Computed values

Al(CH3)3 on CH3-precovered Mo(321) (7.2 CH3/nm²) (1.11 nm² cell) was studied in rev-vdW-DF2 (remark: this method missed its lab check on clean surfaces; it may split as it lands; an adsorbed state may be short-lived; the search may have missed a lower arrangement of the layer; it binds differently on the clean surface), where its adsorption energy relative to that on the clean surface (positive = destabilized) equals 1.85 eV.

Ru(hfac)2(CO)2 adsorbed on Ru(0001) precovered with 23.9 B per nm² (1.59 nm² cell, hfac: hexafluoroacetylacetonate) was studied in optB88-vdW//rev-vdW-DF2 (remark: the same calculation in rev-vdW-DF2 missed its lab check on clean surfaces; the search may have missed a lower arrangement of the layer; the clean surface was searched harder than the layer), where its adsorption energy relative to that on the clean surface (positive = destabilized) equals 2.11 eV.

Within RPBE//rev-vdW-DF2, Ni/Si-terminated NiSi(111) precovered with 1.9 (EtCp) per nm², with SiH4 adsorbed (1.54 nm² cell) (remark: the same calculation in rev-vdW-DF2 missed its lab check on clean surfaces; an adsorbed state may be short-lived; the clean surface's cell may differ in width) is found to have an adsorption energy relative to that on the clean surface (positive = destabilized) of -0.01 eV.

Within RPBE//rev-vdW-DF2, Ru(acac)2(CO)2 adsorbed on Al-terminated RuAl(100) precovered with 4.3 C2H5 per nm² (1.61 nm² cell, acac: acetylacetonate) (remark: the same calculation in rev-vdW-DF2 missed its lab check on clean surfaces; it binds differently on the clean surface) is found to have an adsorption energy relative to that on the clean surface (positive = destabilized) of 5.03 eV.

Within rev-vdW-DF2, HCOO adsorbed on Rh(111) precovered with 1.3 acac per nm² (1.57 nm² cell, acac: acetylacetonate) (remark: this method missed its lab check on clean surfaces; the clean surface's cell may differ in width) is found to have an adsorption energy relative to that on the clean surface (positive = destabilized) of -0.13 eV.

Within rev-vdW-DF2, SiH3N(CH3)2* on Co/Si-terminated CoSi(100) bearing 3.2 pre-adsorbed N,N′-dimethylacetamidinate (Me-amd) ligands per nm² (1.56 nm² cell, Me-amd: N,N'-dimethylacetamidinate) (remark: this method missed its lab check on clean surfaces; it may split as it lands; an adsorbed state may be short-lived; the layer has a lower arrangement that the search missed; the clean surface's cell may differ in width) is found to have an adsorption energy relative to that on the clean surface (positive = destabilized) of 1.55 eV.

SiHCl3 adsorbed on Si-terminated CoSi2(111) precovered with 2.7 Me-amd per nm² (1.49 nm² cell, Me-amd: N,N'-dimethylacetamidinate) was studied in rev-vdW-DF2 (remark: this method missed its lab check on clean surfaces; the layer has a lower arrangement that the search missed; the clean surface's cell may differ in width), where its adsorption energy relative to that on the clean surface (positive = destabilized) equals -0.03 eV.

Within rev-vdW-DF2, Al(N(CH3)2)3 adsorbed on Al/Sc-terminated Al3Sc(111) precovered with 7.9 Br per nm² (2.03 nm² cell) (remark: this method missed its lab check on clean surfaces; it binds differently on the clean surface) is found to have an adsorption energy relative to that on the clean surface (positive = destabilized) of 1.31 eV.

Within RPBE//rev-vdW-DF2, SiH3SiH2SiH2 on the Si-terminated IrSi(011) surface (axes b < a < c) with a precoverage of 5.1 F per nm² (1.57 nm² cell) (remark: the same calculation in rev-vdW-DF2 missed its lab check on clean surfaces; an adsorbate has partly split; an adsorbed state may be short-lived) is found to have an adsorption energy relative to that on the clean surface (positive = destabilized) of 0.50 eV.

AlH(CH3)2 on Al-terminated Al3Ti(110) with a preadsorbed CH3CH(CH3)O density of 3.6 × 10¹⁴ cm⁻² (1.4 nm² cell) was studied in r2SCAN+rVV10//rev-vdW-DF2 (remark: the same calculation in rev-vdW-DF2 missed its lab check on clean surfaces; the layer rearranges into a higher form than its reference, and a lower one may exist; an adsorbed state may be short-lived; it binds differently on the clean surface), where its adsorption energy relative to that on the clean surface (positive = destabilized) equals 0.89 eV.

Within rev-vdW-DF2, WCl5 on tetragonal WSi2(112), Si-terminated, precovered with CH3 (4.8 nm⁻²) (1.24 nm² cell) (remark: this method missed its lab check on clean surfaces; an adsorbed state may be short-lived; it binds differently on the clean surface) is found to have an adsorption energy relative to that on the clean surface (positive = destabilized) of 2.25 eV.

Ir(CH2CHCH2)3 on CH2CHCH2-precovered Ir(111) (1.9 CH2CHCH2/nm²) (1.61 nm² cell) was studied in rev-vdW-DF2 (remark: this method missed its lab check on clean surfaces; it binds differently on the clean surface), where its adsorption energy relative to that on the clean surface (positive = destabilized) equals 0.30 eV.

Within rev-vdW-DF2, RhCl3 adsorbed on Si-terminated MnP-type RhSi(011) (axes b < a < c) precovered with 7.6 CH3 per nm² (1.58 nm² cell) (remark: this method missed its lab check on clean surfaces; the layer rearranges into a higher form than its reference, and a lower one may exist; an adsorbed state may be short-lived; it may split as it lands; the search may have missed a lower arrangement of the layer) is found to have an adsorption energy relative to that on the clean surface (positive = destabilized) of 2.24 eV.